DFT results

| Formula | Case | Theory | Remark | Most stable charge state for EF at the valence band maximum of orthorhombic Hf0.5Zr0.5O2 [e] | Stable charge q for EF at the CBM of orthorhombic Hf0.5Zr0.5O2 [e] |
|---|---|---|---|---|---|
| interstitial H near the orthorhombic Hf0.5Zr0.5O2(100)/amorphous SiO2 interface | 4.1 Å into the orthorhombic Hf0.5Zr0.5O2 from interface 1, bonded to 1 O at charge +1, bonded to 1 Hf + 1 Zr at charge -1 | TASK | one site in one model; shallow levels aren't counted | 1 | -1 |